Calculated properties

At the hybrid DFT (HSE06) level, B on Ga's site next to Mg on Ga's site in wurtzite GaN (space group P63mc) (charge 0, spin 1/2, about C1 symmetry, nucleus: Ga with 4 N at 1.92 to 1.94 Å, 1.93 Å from the atom with the most spin) (remark: the isotropic part lacks core polarization) shows an isotropic ⁶⁹Ga hyperfine coupling a of -105 MHz and an axial ⁶⁹Ga hyperfine coupling b (A∥ = a + 2b) of -0.93 MHz.
According to TASK on r2SCAN geometries, 4H-SiC:V (P63mc, 1.56% of Si sites, [V] = 7.6×10²⁰ cm⁻³) (periodic supercell, dopant charge state q = 0, k site next to 4 C, undoped r2SCAN cell parameters, site point group Cs, SOC not included) (remark: not checked against measurements; another form is close in energy, and other methods may prefer it) has a shift of the valence band edge on doping (aligned at the host's cores) of -0.051 eV, a spectral weight kept by the valence band edge of 95 %, a share of the valence band edge on V of 0.9 %, a spin splitting of the valence band edge (minority minus majority) of 0.005 eV, a shift of the conduction band edge on doping (aligned at the host's cores) of -0.017 eV and a spectral weight kept by the conduction band edge of 62 %.
At the RPBE//rev-vdW-DF2 level, NH2NH on the dmpd-covered Ru(0001) surface (1.3 dmpd nm⁻²) (1.59 nm² cell, dmpd: 2,4-dimethylpentadienyl) (remark: the same calculation in rev-vdW-DF2 missed its lab check on clean surfaces) shows a formation energy (against NH3(g) and H2(g)) of 1.40 eV.
According to hybrid DFT (HSE06), the (Ga_{Zr} + V_{O}) complex in monoclinic zirconium oxide (space group P21/c) (ground-state structure at each charge state q) (remark: not checked against measurements) has a relaxation volume (charge -1, Fermi level at the valence band top) of -1.3 Å³, a relaxation volume (charge -1, Fermi level at the conduction band bottom) of -0.8 Å³, a slope of the formation energy with tensile biaxial strain in the (001) plane (charge -1, Fermi level at the valence band top) of 49 meV/% and a slope of the formation energy with tensile strain under uniaxial stress along [100] (charge -1, Fermi level at the valence band top) of -19 meV/%.
At the DFT (r2SCAN) level, a Ga atom (bonded to 4 O; to 5 O without the defect; 3.08 Å from the defect) at an O vacancy (charge +2; the missing O was bonded to 1 In and 2 Ga; nearest metals In at 2.3 Å, Ga at 2.5 Å, Ga at 2.9 Å, Ga at 3.1 Å and Ga at 3.3 Å) in amorphous In-Ga mixed oxide with a molar In-to-Ga ratio of 1:5 (remark: not checked against measurements; a learned potential made the glass; includes a lasting rearrangement of the glass; without the cell's charged background, about 0.2 eV higher per unit of positive charge; with the core hole its sign may differ) shows an initial-state Ga 1s binding-energy shift (relative to its element's mean in the defect-free film) of 0.07 eV and an initial-state Ga 1s binding-energy shift (relative to the same atom without the defect) of -0.02 eV.
At the ωB97M-V/C-PCM//B3LYP-D4 with no outer waters level, the reaction [V(H2O)6]³⁺ + C2H3O2⁻ ⇌ [V(C2H4O2)(OH)(H2O)4]²⁺ + H2O in aqueous solution (ligand, in any protonation state: acetate) (remark: the same calculation in ωB97M-V/SMD missed its lab check) shows a log10 of the binding constant at 25 °C of 25.4.
According to DFT (r2SCAN), C on Si's site near the interface of nitrided SiO2 on the polar faces of 4H-SiC (0.7 Å into the 4H-SiC from interface 1, the Si face, (0001), of 4H-SiC against nitrided SiO2) (remark: one site in one model; a metastable level in HSE06; the same calculation in HSE06 missed its lab check) has a transition level above valence band of 4H-SiC (0/-1) of 2.46 eV.
According to DFT (r2SCAN), antipolar orthorhombic (Pbca) ZrO2 with Y on 6.25% of the cation sites and Cl on 3.12% of the anion sites (stress-free, one quasi-random Zr30Y2O62Cl2 cell) (remark: not checked against measurements) has an energy relative to the polar Pca21 phase of -12.9 meV per formula unit.
According to rev-vdW-DF2//r2SCAN+rVV10, the reaction WF6 → WF5* + F* (dissociative adsorption) on bare InAs(110) (1.57 nm² cell) (remark: r2SCAN+rVV10 missed its lab check on barriers) has an activation barrier (from the adsorbed state) of 0.91 eV, a transition-state energy (relative to the separated reactants) of 0.51 eV, a reverse barrier of 0.54 eV and an overall barrier (largest rise from any state to a later one) of 0.91 eV.
According to DD-RSH-CAM, Rh_{Ge} in quartz-type germanium oxide (remark: less sure for a partly filled d or f shell; the host's gap may be too wide) has a transition level above valence band (+1/0) of 3.40 eV, a transition level below conduction band (+1/0) of 4.97 eV, a transition level above valence band (0/-1) of 4.88 eV, a transition level below conduction band (0/-1) of 3.49 eV, a transition level above valence band (-1/-2) of 7.47 eV and a transition level below conduction band (-1/-2) of 0.90 eV.
According to DFT (PBEsol), the band of the N-C stretch of CH2 bonded to C and N (mixed with the N-C stretch of CH3 bonded to N; the higher in wavenumber of 2 such; one mode per cell) at the reacting site after the step Ge-H* + Hf(NEtMe)4 → Ge-NEtMe* + HfH(NEtMe)3 on Ge(100)-(2×1), with one H on each dimer atom (1.3 nm² cell) (remark: not checked against measurements; the product may have lower forms) has an infrared intensity (per cell, field normal to the surface) of 0.6 km/mol.
At the DFT (r2SCAN) level, layered hexagonal (held flat) Al0.75Sc0.25N with Zn on 2.08% of the cation sites and Hf on 2.08% of the cation sites (stress-free, one quasi-random Al34Sc12HfZnN48 cell) (remark: not checked against measurements) shows an energy relative to the wurtzite phase of 120.9 meV per formula unit.
According to PBEsol on r2SCAN geometries, interstitial Ti in a-SiN:H with 20 at.% H (average of the lowest-energy sites of the cells) (remark: not checked against measurements; the glass is a bond-switching model; inside a band) has a transition level above valence band (+4/+3) of -0.30 eV.
At the r2SCAN+rVV10 level, a shorted capacitor of polar (Pca21) Hf0.5Zr0.5O2 (001) between RuAl(110) electrodes (8 cation planes thick, ordered alloy, CsCl-type RuAl strained to fit the film, abrupt single-domain model, polarization counted from cubic fluorite, with 1/2 O removed for each outermost cation at its top interface, polarized toward the top interface, at the interface that the polarization points away from) (remark: not checked against measurements) shows an areal density of contacts from the film's O to the electrode's Al of 7.6 per nm², a shortest length of contacts from the film's O to the electrode's Al of 1.83 Å, a mean length of contacts from the film's O to the electrode's Al of 1.86 Å, an areal density of contacts from the film's O to the electrode's Ru of 11.4 per nm², a shortest length of contacts from the film's O to the electrode's Ru of 2.14 Å and a mean length of contacts from the film's O to the electrode's Ru of 2.22 Å.
At the harmonic transition-state theory on r2SCAN+rVV10//rev-vdW-DF2 level, the surface reaction Co(CO)3(NO)(a) → Co(CO)3(a) + NO(a) on Si-terminated CoSi2(111) with H preadsorbed at 8.1 atoms nm⁻² (1.12 nm² of surface per periodic cell) (remark: the same calculation in rev-vdW-DF2 missed its lab check on clean surfaces' barriers; the layer rearranges into a lower form than its reference; counts from the reactant's rearranged layer; the top may be too high, as its layer is in a higher form than the reactant's; DFT didn't follow the whole path; may be too fast, as any rise to the separated fragments isn't counted) shows a log10 of the forward rate constant in s⁻¹ (200 °C) of 10.1, a log10 of the forward rate constant in s⁻¹ (300 °C) of 10.3 and a log10 of the forward rate constant in s⁻¹ (400 °C) of 10.4.
According to DFT (r2SCAN), ZnO (zinc monoxide) (space group P63mc) (wurtzite phase, sheared on the (0001) plane in the [1-100] direction at a fixed pressure of −2 GPa, remaining stresses relaxed, stress and strain measured from the hydrostatically loaded crystal) has a stiffness of the softest long-wavelength acoustic wave (at 31.5% shear strain) of 5.8 GPa.
At the DD-PBE0 on HSE06 geometries level, Ru_{Ti} in rutile titanium(IV) oxide (space group P42/mnm) (charge -1, spin 1/2, about D2h symmetry, nucleus: O with 3 Ti at 1.93 to 2.01 Å, 4.08 Å from the atom with the most spin, mean of 8 alike) shows an isotropic ¹⁷O hyperfine coupling a of -0.31 MHz, an axial ¹⁷O hyperfine coupling b (A∥ = a + 2b) of -0.39 MHz, a quadrupole coupling eQVzz/h of ¹⁷O of 1.49 MHz and a net spin on the atom (in its Voronoi cell) of 0.002 electrons.
At the DFT (r2SCAN) level, an In atom (bonded to 5 O; 2.54 Å from the defect) at interstitial H (charge +1; as a hydroxyl; nearest metals Zn at 2.4 Å, Zn at 2.4 Å, In at 2.5 Å, In at 2.6 Å and Ga at 2.7 Å) in amorphous In-Ga-Zn oxide (In:Ga:Zn = 2:1:2) (remark: not checked against measurements; a learned potential made the glass; without the cell's charged background, about 0.2 eV higher per unit of positive charge; with the core hole its sign may differ) shows an initial-state In 1s binding-energy shift (relative to its element's mean in the defect-free film) of -0.34 eV and an initial-state In 1s binding-energy shift (relative to the same atom without the defect) of 0.39 eV.
According to r2SCAN on HSE06 geometries, O on C's site next to Ti on Si's site in 4H-SiC (space group P63mc) (4H polytype, charge +1, spin 1/2, on the hexagonal site of C and the quasi-cubic site of Si, about Cs symmetry, nucleus: Si with 4 C at 1.85 to 1.91 Å, 3.23 Å from the atom with the most spin, mean of 2 alike) has a net spin on the atom (in its Voronoi cell) of 0.008 electrons.
At the PBE0-D3(BJ) on a saddle from the learned potential OrbMol-v2 level, the formation of RhCl3(CO) from RhCl(CO) and Cl2 by gas-phase oxidative addition (remark: not checked against measurements; DFT didn't confirm this saddle) shows a transition-state electronic energy relative to the separated reactants (triplet path) of 18.9 kJ/mol.
According to DFT (r2SCAN), an O atom (bonded to 2 In and 2 Zn; 3.23 Å from the defect) at an O vacancy (charge 0; the missing O was bonded to 2 In and 2 Zn; nearest metals In at 1.5 Å, Zn at 1.8 Å, Zn at 2.2 Å, Ga at 3.0 Å and In at 3.1 Å) in a-InGaZnO (In:Ga:Zn = 1:1:4) (remark: not checked against measurements; a learned potential made the glass; with the core hole its sign may differ) has an initial-state O 1s binding-energy shift (relative to its element's mean in the defect-free film) of 0.26 eV and an initial-state O 1s binding-energy shift (relative to the same atom without the defect) of 0.14 eV.
According to ωB97M-V/C-PCM//B3LYP-D4, silicon–oxygen bond rupture by the combined action of HF and H3PO4 in water for the Si(CH3)(OH)2–OSi(OH)3 cluster representing a low-k organosilicate (associative route in 1 M pre-associated etchant with 3 extra explicit solvent waters) (remark: this method missed its lab check) has a Gibbs energy barrier at 25 °C (largest rise from the reactants or any minimum reached first) of 72.6 kJ/mol and a log10 of the Eyring rate per bond in s⁻¹ (25 °C, 1 mol/L of preassociated etchant) of 0.1.
According to DFT (r2SCAN), an O atom (bonded to 1 In and 3 Zn; 3.59 Å from the defect) at two interstitial H from a split H2 (charge 0; as one H on metal and a hydroxyl; the metals nearest to either H are Zn at 1.7 Å, Zn at 1.7 Å, Zn at 2.3 Å, Zn at 2.4 Å and Zn at 2.6 Å) in amorphous In-Zn mixed oxide with a molar In-to-Zn ratio of 1:5 (remark: not checked against measurements; a learned potential made the glass; with the core hole its sign may differ) has an initial-state O 1s binding-energy shift (relative to its element's mean in the defect-free film) of 0.03 eV and an initial-state O 1s binding-energy shift (relative to the same atom without the defect) of 0.07 eV.
At the r2SCAN ΔSCF on r2SCAN+rVV10 geometries level, a Cl atom (bonded to B, and to Ta of the surface; one of 2 alike) of intact adsorbed BCl3 on clean, distorted cubic TaN(100) surface (coverage 0.65 × 10¹⁴ cm⁻²) (remark: not checked against measurements; the thin slab distorts; the surface is metastable, as it has a lower form; the slab is probably too thin, so it may be 0.4 eV off; a bond of the surface opens) shows a core-level Cl 2p3/2 binding-energy shift (relative to Cl bonded to B in gaseous BCl3, after adding the adsorbate-free surface's work function) of -3.17 eV, an initial-state part of the Cl 2p3/2 shift (relative to Cl bonded to B in gaseous BCl3, after adding the adsorbate-free surface's work function) of -0.63 eV and a final-state (screening) part of the Cl 2p3/2 shift (relative to Cl bonded to B in gaseous BCl3, after adding the adsorbate-free surface's work function) of -2.54 eV.